First-principles data

Ru (P63/mmc), Si-H pair (Si on Ru's site and interstitial H), 96-site supercell, 3.30 Å apart, sharing 3 host neighbours, H beside 6 Ru / r2SCAN / excess relaxation volume of the pair over the two separated defects combined -0.1 Å^3 / maximum host-atom displacement 0.05 Å / Bader charge on Si 0.34 e / minimum Si-Ru distance 2.64 Å / displacement of Si from the ideal lattice site 0.01 Å / Bader charge on H -0.20 e